ZnTiN2 [I-42d], carriers: electrons; HSE; effective mass m* of electrons along the axis of smallest mass from the HSE06 hybrid functional: 0.66 m0; HSE06 electron effective mass along the heaviest direction: 0.74 m0; assured electron density-of-states effective mass (HSE06): 0.68 m0; electron complexity factor (HSE06): 1; assured electron Fermi-surface complexity factor N<sub>v</sub>*K* at the HSE06 level: 1; minimum same-k energy spacing from the lowest conduction band to the next near the conduction band minimum in HSE06: 1.39 eV